DFT results

bilayer of GaSe-type GaInS2 (S-Ga-In-S from the bottom) in AbbA AbbA stacking, site order: bottom to top, uppercase = anion by HSE06-D3(BJ) on r²SCAN+rVV10 geometries (remark: not checked against measurements; sensitive to the layer spacing, which this method didn't relax) -> stacking energy relative to AbbA BccB 106.37 meV per unit cell
bilayer of GaSe-type Ga2SeTe (Te-Ga-Ga-Se from the bottom) on GaSe-type Ga2SeTe (Se-Ga-Ga-Te from the bottom) midway between AbbA BccB and AbbA CaaC stacking, site order: bottom to top, uppercase = anion by optB86b-vdW (remark: not checked against measurements; sensitive to the choice of valence shells) -> stacking energy relative to AbbA BccB 17.86 meV per unit cell, interlayer separation measured between the facing planes of atoms 3.597 angstrom
bilayer of GaSe-type Ga2SSe (Se-Ga-Ga-S from the bottom) on GaSe midway between AbbA BccB and AbbA CaaC stacking, atomic planes listed from the bottom, A/B/C for anions, layers strained to share one in-plane unit cell by r²SCAN+rVV10 (remark: not checked against measurements) -> stacking energy relative to AbbA BccB 12.74 meV per unit cell, interlayer separation measured between the facing planes of atoms 3.435 angstrom, electrostatic potential step Δφ across the slab (vacuum above minus below) -221.1 mV